Simulation summary

## Hg4Se2STe (Pm)
DFT-LDA results
ΔE_f: -0.18 eV per atom